Q: What does DFT (LDA) give for ZrRhPdAg (Pmmm)?
A: The average DOS within approximately ±0.2 eV of the Fermi level is 0.205 states/eV per atom and the mean Fermi velocity ⟨v<sub>F</sub>⟩ is 3.998 10⁵ m/s.

Task: estimate the optB88-vdW result for LaZnGe (P4/nmm).
Answer: average DOS within approximately ±0.2 eV of the Fermi level 0.973 states/eV per atom

Q: What does PBEsol+SOC give for Sc<sub>2</sub>Ru<sub>3</sub>Pt (R-3m)?
A: The average DOS within approximately ±0.2 eV of the Fermi level is 0.768 states/eV per atom.

Task: estimate the optB86b-vdW result for Hf<sub>2</sub>Pt<sub>2</sub>ZnHg (C2/m) (biaxially strained by -0.8% in the (001) plane).
Answer: average DOS within approximately ±0.2 eV of the Fermi level 0.390 states/eV per atom

Task: estimate the DFT (LDA) result for Hf<sub>4</sub>InGa (C2/m).
Answer: average DOS within approximately ±0.2 eV of the Fermi level 0.623 states/eV per atom

Q: What does HSEsol give for TaRu<sub>3</sub>Si<sub>2</sub> (P4/mmm)?
A: The average DOS within approximately ±0.2 eV of the Fermi level is 0.406 states/eV per atom.

Task: estimate the DFT-PBEsol result for AlTiO₃ (R3̄) (biaxially strained by +0.5% in the (0001) plane).
Answer: average DOS within approximately ±0.2 eV of the Fermi level 0.394 states/eV per atom, spin polarization near the Fermi level 98.03 %, largest local spin magnetic moment μ<sub>spin</sub> 0.699 μB, energy difference ΔE with respect to the unstrained lattice 0.654 meV/atom and average in-plane stress (σ<sub>xx</sub> + σ<sub>yy</sub>)/2 (tensile > 0) 2.119 GPa

Q: What does DFT-r2SCAN give for NbIr<sub>2</sub>Cu (P4/mmm)?
A: The average DOS within approximately ±0.2 eV of the Fermi level is 0.230 states/eV per atom and the mean Fermi velocity ⟨v<sub>F</sub>⟩ is 5.485 10⁵ m/s.

Q: What does DFT-HSE06 give for Ra<sub>2</sub>YMoO<sub>6</sub> (Fm-3m) (biaxially strained by -1.5% in the (001) plane)?
A: The average DOS within approximately ±0.2 eV of the Fermi level is 0.311 states/eV per atom, the energy difference ΔE with respect to the unstrained lattice is 6.976 meV/atom and the average in-plane stress (σ<sub>xx</sub> + σ<sub>yy</sub>)/2 (tensile > 0) is -5.108 GPa.

Q: What does DFT-r2SCAN give for Ta<sub>7</sub>Cr (Cmmm)?
A: The average DOS within approximately ±0.2 eV of the Fermi level is 1.234 states/eV per atom.

Q: What does DFT-PBEsol give for LaTiPt<sub>2</sub>Zn (I-4m2) (biaxially strained by +2.25% in the (100) plane, cell otherwise fixed)?
A: The average DOS within approximately ±0.2 eV of the Fermi level is 1.096 states/eV per atom, the energy difference ΔE with respect to the unstrained lattice is 15.70 meV/atom and the average in-plane stress (σ<sub>xx</sub> + σ<sub>yy</sub>)/2 (tensile > 0) is 5.506 GPa.

Q: What does DFT-r2SCAN give for TiV4W (F-43m) (-1% biaxial strain in the (001) plane)?
A: The average DOS within approximately ±0.2 eV of the Fermi level is 1.522 states/eV per atom, the energy difference ΔE with respect to the unstrained lattice is 1.963 meV/atom and the average in-plane stress (σ<sub>xx</sub> + σ<sub>yy</sub>)/2 (tensile > 0) is -2.473 GPa.